{"compound": "Rh(111) on a Li2CO3(001) substrate", "method": "r2SCAN+rVV10 with HSE06 band edges", "n-type barrier height [eV]": 4.16}
{"compound": "YNi on α-Ga2O3(11-20)", "method": "r2SCAN with HSE06 band edges", "remark": "this method failed its lab check", "n-type barrier height [eV]": 0.03, "p-type barrier height [eV]": 4.59}
{"compound": "NbGe2/InP(001) stack", "method": "r2SCAN with HSE06 band edges", "remark": "this method failed a lab check: a barrier's change between two contacts on one III–V crystal; this method failed a lab check: a barrier's change between two nitrides or other such compounds on Si or Ge", "n-type barrier height [eV]": 0.45, "p-type barrier height [eV]": 0.89}
{"compound": "Mo3S4/6H-SiC(000-1) stack", "method": "r2SCAN with HSE06 band edges", "remark": "this method failed its lab check", "n-type barrier height [eV]": 1.40, "p-type barrier height [eV]": 1.51}
{"compound": "NbB on InGaP2(001)", "method": "r2SCAN with HSE06 band edges", "remark": "this method failed its lab check", "n-type barrier height [eV]": 0.85, "p-type barrier height [eV]": 0.88}
{"compound": "PtIn2/BeTe(001) stack", "method": "r2SCAN with HSE06 band edges", "remark": "this method failed its lab check", "n-type barrier height [eV]": 1.82, "p-type barrier height [eV]": 0.59}
{"compound": "HfO2/Ge", "method": "r2SCAN with hybrid band edges", "remark": "a learned potential made the glass; this method failed its lab check", "conduction band step from Ge to HfO2 [eV]": 2.696, "valence band step from HfO2 to Ge [eV]": 2.919, "experiment": "the interface of Ge with HfO2: conduction band offset 2 eV (HfO2's edge is the higher, ALD film, internal photoemission), valence band offset 3 eV (Ge's edge is the higher, MOCVD film, internal photoemission)"}
{"compound": "HfSi/Si(110) stack, with Se segregation", "method": "r2SCAN with HSE06 band edges", "remark": "this method failed its lab check", "n-type barrier height [eV]": 0.35, "p-type barrier height [eV]": 0.77}